Simulation summary

r2SCAN run on dinickel silicide (Pnma), one added atom of antimony, having taken the site of one Si, which it pushed off finished: Bader charge of Sb = 0.36 e, magnetic moment of Sb = 0 μB, relaxation volume = 28.2 Å³, shortest Sb-Ni distance = 2.41 Å, shortest Sb-Si distance = 3.07 Å